DFT results

At the DFT-HSE06 level, rhombohedral Mo2CoNiSi2 in R3m (remark: doubtful: the k-mesh, or the interpolation on it, may be too coarse) shows a DOS within ~0.4 eV of EF of 0.661 states/eV per atom. At the DFT-HSE06 level, V_Ga⁰ (site 2 of 2) in monoclinic Cu11Ga3 in Pm (28 atoms per supercell) shows a DOS within ~0.4 eV of EF of 0.235 states/eV per atom. At the DFT (LDA) level, Se_Ta⁰ in monoclinic TaSe4 in C2/c (30 atoms per supercell) shows a DOS within ~0.4 eV of EF of 0.280 states/eV per atom. According to vdW-DF3-opt1, V_Zr⁰ (site 3 of 3) in trigonal ordered Hf1.5Zr1.5CN2 in P3m1 (36 atoms per supercell) has a DOS within ~0.4 eV of EF of 0.237 states/eV per atom. According to DFT-HSE06, V_Sb⁰ in hexagonal Zr5Sb3Se in P6_3/mcm (36 atoms per supercell) has a DOS within ~0.4 eV of EF of 0.479 states/eV per atom. At the r²SCAN+SOC level, Ga_Al (5-fold site) in tetragonal BaAuAl6 in P4/mmm (1/24 substitution) shows a DOS within ~0.4 eV of EF of 0.236 states/eV per atom. According to DFT-HSE06, tetragonal Ti4VGe3 in I4/mcm has a DOS within ~0.4 eV of EF of 0.491 states/eV per atom. According to DFT-r2SCAN, Ag substituting for Fe in D019 Fe3Ga in P63/mmc (16.7% Ag) has a DOS within ~0.4 eV of EF of 0.530 states/eV per atom, a spin polarisation near the Fermi level of -38.56 %, a total spin magnetic moment of the cell of 13.09 Bohr magnetons and a maximum atom-resolved spin moment of 2.804 Bohr magnetons. According to r²SCAN+D3(BJ)-ATM, Pt_Si⁰ in tetragonal PtGaSi in P4/nmm (24 atoms per supercell) has a DOS within ~0.4 eV of EF of 0.342 states/eV per atom. According to r²SCAN+rVV10, Ga substituting for B in AlB2-type MgB2 in P6/mmm (1 in 48) has a DOS within ~0.4 eV of EF of 0.213 states/eV per atom. According to DFT-PBEsol, Pd_Pt (site 2 of 2) in monoclinic Pt3Ni5 in C2/m (1/9 substitution) has a DOS within ~0.4 eV of EF of 1.484 states/eV per atom, a spin polarisation near the Fermi level of -51.33 %, a total spin magnetic moment of the cell of 12.81 Bohr magnetons and a maximum atom-resolved spin moment of 0.785 Bohr magnetons. At the DFT-HSE06 level, Ca_Sr in orthorhombic Sr2Pd3GaGe4 in C222 (1/6 substitution) shows a DOS within ~0.4 eV of EF of 0.348 states/eV per atom. According to BEEF-vdW, Ga_Si (site 6 of 6) in orthorhombic Si3C4 in Imm2 (8.33% Ga doping) has a DOS within ~0.4 eV of EF of 0.075 states/eV per atom. At the DFT-r2SCAN level, Y substituting for V in V in Im-3m (1 in 32) shows a DOS within ~0.4 eV of EF of 1.530 states/eV per atom. According to DFT (LDA), Ni_Ge⁰ in cubic InNiGe in F-43m (24 atoms per supercell) has a DOS within ~0.4 eV of EF of 0.511 states/eV per atom. At the DFT-PBEsol level, Fe3Ir in Fm-3m shows a DOS within ~0.4 eV of EF of 0.784 states/eV per atom, a spin polarisation near the Fermi level of 1.04 % and a maximum atom-resolved spin moment of 2.760 Bohr magnetons.